Calculated properties

Q: What does r²SCAN+rVV10 give for the tetragonal phase of ZrO₂ (space group P42/nmc) with N and H substituted on 1.56% and 1.56% of the anion sites, respectively (relaxed lattice, Zr₃₂O₆₂NH simulation cell) (remark: not checked against measurements)?
A: The B_VRH is 193 GPa and the modulus of rigidity (Hill average) is 77 GPa.

Q: What does rev-vdW-DF2 give for the band of the antisymmetric deformation of CH3 bonded to N (the lower in wavenumber of 2 such; one mode per cell) at the reacting site after the step NMe2* → MeN=CH2* + H* (earlier: NMe2 is adsorbed alone) on clean (0001) surface of ruthenium (1.0 nm² surface cell) (remark: not checked against measurements; the product may have lower forms)?
A: The infrared intensity I⊥ (per cell, field perpendicular to the surface plane) is 0.0 km/mol.

Q: What does ωB97M-V/SMD//B3LYP-D4 with no outer waters give for aqueous [Sr(C3H2O4)(OH)(H2O)5]⁻ (roughly dodecahedral, singlet, ligand bound by 2 carboxyl O; ligand, in any protonation state: malonate)?
A: The Sr partial atomic charge (IAO) is 1.79 e, the IAO charge of malonate is -1.83 e, the mean net charge per inner-sphere water molecule in the intrinsic atomic orbital basis is -0.07 e, the partial charge on the hydroxide ligand from intrinsic atomic orbital analysis is -0.60 e and the most positive IAO partial charge among the hydrogen atoms is 0.414 e.

Q: What does DFT-r2SCAN give for a threefold-coordinated Si atom (O_3≡Si•) near the interface of SiO₂ on polar 4H-SiC faces (4.6 Å into the amorphous SiO2 from interface 1, the Si face, (0001), of 4H-SiC against SiO2, total charge 0, reaction: Si-H + H2S → Si-SH + H2) (remark: one path at one site in one model; an end point may not be fully relaxed; not checked against measurements)?
A: The activation energy of the forward reaction is 1.98 eV.

Q: What does optB88-vdW on rev-vdW-DF2 geometries give for an ordered monolayer of the thiol C6HF5S (R-SH → RS* + H*, R = pentafluorophenyl, H* on a surface anion) on adsorbate-free rutile-type TiO₂(110) (Γ = 2.61 molecules nm⁻², 1/cell) (remark: this kind of calculation missed its lab check; sensitive to the slab's thickness; such changes were mostly too negative)?
A: The work function shift relative to the uncoated surface, from the vacuum potential step in the absence of band bending is 0.42 eV.

Q: What does PBEsol + non-self-consistent spin-orbit coupling on rescaled r²SCAN geometries give for a freestanding 0.73 nm thick membrane with (100) surface orientation, made of PtAl (space group P2₁3) (6 atomic planes, top and bottom Al/Pt-terminated and truncated 0.92 Å above the next Al/Pt plane, ordered F adatoms on the top face at a coverage of 4.2 nm⁻², 300 K, in-plane transport along the better-conducting <100> axis) (remark: not checked against measurements)?
A: The width-normalized ballistic conductance at ΔEF = -0.2 eV is 3.21 G₀/nm, the width-normalized ballistic conductance at ΔEF = -0.1 eV is 3.05 G₀/nm, the width-normalized ballistic conductance at ΔEF = +0.1 eV is 3.77 G₀/nm and the width-normalized ballistic conductance at ΔEF = +0.2 eV is 4.29 G₀/nm.

Task: estimate the r²SCAN with half a core hole result for an O atom (neighbours Ga at 1.87 Å (which has 5 O), Zn at 1.93 Å (5 O), In at 2.09 Å (5 O)) in non-crystalline In–Ga–Zn oxide with [In]:[Ga]:[Zn] = 3:2:1 (defect-free quenched configuration #6, spectral broadening 1 eV, measured ZnO peak used as the energy calibration standard) (remark: such values missed their lab check; a learned potential made the glass).
Answer: O K-edge absorption threshold (taken at a cross-section of 0.25 Mb) 531.73 eV, O K-edge XAS centroid (528–548 eV) 539.09 eV, energy of the 1st of 3 peaks in the oxygen K-edge X-ray absorption spectrum 534.7 eV, energy of the 2nd of 3 peaks in the O K-edge XANES 539.3 eV and energy position of peak 3 of 3 in the O K-edge absorption spectrum 544.3 eV

Task: estimate the DFT-r2SCAN result for an O atom (bonded to 2 In and 1 Zn; 3.85 Å from the defect) at an O vacancy (charge +2; the missing O was bonded to 1 In and 2 Zn; nearest metals Zn at 2.0 Å, Zn at 2.1 Å, In at 2.2 Å, Zn at 3.4 Å and Zn at 3.6 Å) in amorphous In-Zn oxide (In:Zn = 1:1) (remark: not checked against measurements; a learned potential made the glass; without the cell's charged background, about 0.2 eV higher per unit of positive charge; with the core hole its sign may differ).
Answer: O 1s binding energy shift in the initial-state approximation, relative to the O mean in the pristine film -0.07 eV and change in the atom's initial-state O 1s binding energy on introducing the defect 0.17 eV

Task: estimate the DFT-HSE06 result for the (Zn_Al + Ca_Al) complex in wurtzite AlN (charge +1, spin 3/2, about Cs symmetry, nucleus: Al with 4 N at 1.86 to 1.89 Å, 3.97 Å from the atom with the most spin, mean of 2 alike) (remark: a state with opposed spins is lower; the ground state is unsure).
Answer: ²⁷Al quadrupolar coupling constant -3.31 MHz, asymmetry parameter of the electric-field-gradient (EFG) tensor 0.76, spin density integrated over the atom's Voronoi cell -0.002 electrons, s-orbital spin population in the atom's PAW sphere -0.003 electrons, p-orbital spin population in the atom's PAW sphere -0.006 electrons and d-orbital spin population in the atom's PAW sphere 0.004 electrons

Task: estimate the DFT-r2SCAN result for K migration by the vacancy mechanism in Ta2C (space group P-3m1) (on Ta's site, paired with a vacancy of Ta) (remark: not checked against measurements; activation energies built on it missed their lab check).
Answer: migration energy in the (001) plane 5.11 eV, upper bound on the migration barrier for three-dimensional diffusion 7.83 eV and E_saddle,max (solute hops) − E_min (solute–vacancy pair) 2.96 eV

Q: What does DFT-HSE06 give for the (Hᵢ + V_Si) complex in quartz (SiO₂) (space group P3₂21) (magnetic moment 1 μB in charge state 0 and 0 μB in charge state -1, metastable configuration in charge states 0 and -1) (remark: such energies were too low in their lab check)?
A: The vertical luminescence energy for conduction-band electron capture, initial defect charge 0 is 3.34 eV, the vertical optical transition energy for electron ionization at q = -1 is 6.43 eV, the vertical transition energy for radiative hole capture, initial charge state -1 is 1.39 eV and the vertical excitation energy from the VBM to the defect level, initial charge state 0 is 4.48 eV.

Task: estimate the r²SCAN+rVV10 result for the (112) surface of tetragonal (P42/nmc) HfO2 (indexed on the primitive cell, with water at a chemical potential of -1.5 eV from a free molecule's energy at 0 K, lowest termination found) (remark: not checked against measurements).
Answer: areal density of H2O 5.5 H2O per nm²

Task: estimate the r²SCAN on HSE06 geometries result for the (O_As + N_As) complex in ZB GaAs (charge 0, spin 1/2, about Cs symmetry, nucleus: As with 4 Ga at 2.45 to 2.48 Å, 5.65 Å from the atom with the most spin) (remark: this charge is never the stable one; the isotropic part lacks core polarization; in a test radical the isotropic part was over 25% off the all-electron value).
Answer: isotropic hyperfine coupling to arsenic-75 31.5 MHz and axial component T of the As-75 hyperfine tensor (A∥ = a_iso + 2T) 5.95 MHz

Q: What does LAK on r²SCAN geometries give for a Ga atom (bonded to 5 O; 3.00 Å from the defect) at interstitial H (charge -1; as H on metal; nearest metals Ga at 1.6 Å, Ga at 2.1 Å, In at 2.9 Å, Ga at 3.0 Å and Ga at 3.0 Å) in amorphous In-Ga-O with In:Ga = 1:5 (remark: such values missed their lab check; a learned potential made the glass; usually not the lowest form at this charge)?
A: The ⁷¹Ga C_Q is -12.3 MHz.

Task: estimate the PBEsol on HSE06 geometries result for the point defect Ag_Ge in Ge-I (at the measured lattice, charge -2, spin 1/2, about Cs symmetry, nucleus: Ge with 4 Ge at 2.44 to 2.45 Å, 3.99 Å from the atom with the most spin, mean of 3 alike) (remark: probably depends on the cell's size; sensitive to the k-mesh; the isotropic part lacks core polarization).
Answer: isotropic component of the germanium-73 hyperfine tensor -5.78 MHz and b(⁷³Ge) (hyperfine tensor with A∥ = a + 2b) -1.12 MHz

Task: estimate the DFT (LDA) result for TiO₂:Zn,Ta (α-PbO₂ type, 1 Zn_Ti + 2 Ta_Ti per 16 f.u.) (most stable arrangement identified, cell fully relaxed at 0 GPa) (remark: the same calculation in r2SCAN+rVV10 missed its lab check; the rutile cell can't hold a distortion that may lower it; these methods wrongly put other TiO2 phases below rutile; the α-PbO2-type cell's phonons weren't tested).
Answer: ΔE vs. rutile -28.5 meV per formula unit

Q: What does RPBE//rev-vdW-DF2 give for the reaction CCHCHCHC* → CHCHCHC* + C* on Pt(111) (remark: not checked against measurements)?
A: The ΔE_rxn (species adsorbed separately) is 0.83 eV.

Q: What does r²SCAN+rVV10 give for the point defect Mnᵢ in GeAsSe (space group Pnna)?
A: The nearest-neighbour distance dNN of Mn (neighbour: Se), charge +2 is 2.54 Å, the nearest-neighbour distance dNN of Mn (neighbour: Se), charge +1 is 2.56 Å, the nearest-neighbour distance dNN of Mn (neighbour: Se), charge 0 is 2.53 Å, the nearest-neighbour distance dNN of Mn (neighbour: Se), charge -1 is 2.49 Å and the nearest-neighbour distance dNN of Mn (neighbour: Se), charge -3 is 2.44 Å.

Task: estimate the G0W0@ωB97X-D3(BJ)//ωB97X-D3(BJ) result for gaseous Ru(CO)3(PF3) (name: tricarbonyl(trifluorophosphine)ruthenium) (remark: not checked against measurements).
Answer: electron binding energy of occupied level 1, numbered downward from the highest with degenerate levels taken together 8.3 eV, electron binding energy of occupied level 2, numbered downward from the highest with degenerate levels taken together 8.6 eV, electron binding energy of occupied level 3, numbered downward from the highest with degenerate levels taken together 9.5 eV, electron binding energy of occupied level 4, numbered downward from the highest with degenerate levels taken together 10.4 eV, electron binding energy of occupied level 5, numbered downward from the highest with degenerate levels taken together 13.2 eV and electron binding energy of occupied level 6, numbered downward from the highest with degenerate levels taken together 14.7 eV

Task: estimate the r²SCAN+rVV10 with HSE06 band edges + a hydrogenic model with r²SCAN's band mass result for the point defect Nb_Pb in galena (PbS) (space group Fm3̄m) (remark: spin-orbit coupling matters here, and is left out; less sure for a partly filled d or f shell; this method missed its lab check).
Answer: E(+3/+2) - E_VBM 0.80 eV, E_CBM - E(+3/+2) 0.01 eV, E(+2/+1) - E_VBM 0.80 eV, E_CBM - E(+2/+1) 0.00 eV, E(+1/0) - E_VBM 0.80 eV and E_CBM - E(+1/0) 0.00 eV

Task: estimate the HSE06 on r²SCAN geometries result for a Zn atom (bonded to 5 O; 3.46 Å from the defect) at an O vacancy (charge +2; the missing O was bonded to 2 In and 1 Zn; nearest metals In at 2.3 Å, In at 2.5 Å, Zn at 2.8 Å, Ga at 2.9 Å and Ga at 3.0 Å) in non-crystalline In–Ga–Zn oxide with [In]:[Ga]:[Zn] = 2:1:3 (remark: such values missed their lab check; a learned potential made the glass).
Answer: zinc-67 quadrupolar coupling C_Q 17.6 MHz

Task: estimate the CCSD(T) with measured sublimation enthalpies and rev-vdW-DF2's formation energy of the solid result for the reaction ScCp3(g) + SiH3N(CH3)2(g) → ScSi(s) + 3 CpH(g) + CH3NCH2(g) + 1/2 H2(g).
Answer: 298 K reaction enthalpy 3.01 eV

Q: What does binary-encounter-Bethe (BEB) theory on G0W0 levels//ωB97X-D3(BJ) give for gaseous AsOF (name: fluorooxoarsenic) (remark: this method missed its lab check)?
A: The maximum total electron-impact ionization cross section is 5.92 Å².

Q: What does HSE06-D3(BJ)//r²SCAN+rVV10 give for the reaction Ni(NMe3)* + NMe3(g) → Ni(NMe3)2* at the added Ni atom (originally bonded to 4 Cl) on NiCl₂(101̄4) with one added NiCl₂ unit (1.44 nm² supercell) (remark: not checked against measurements)?
A: The reaction energy ΔE for taking up the ligand is -0.76 eV.